tetragonal Sr₂PtH₄ [I4/mmm], +1% (001) biaxial strain
functional: optB88-vdW
calculated Eg (direct): 1.298 eV

tetragonal In₄GaP₄As [I-4m2], at p = 0.5 GPa
functional: GFN1-xTB (tight binding)
remark: without LO-TO splitting
highest phonon wavenumber at q = 0 (without LO–TO splitting): 366 cm^-1

orthorhombic Ni₂S [Cmcm]
functional: rVV10
V/N: 14.8 Å3/atom

orthorhombic MgRuIrSn [Imm2]
functional: HSE06
calculated band gap Eg: 0.00 eV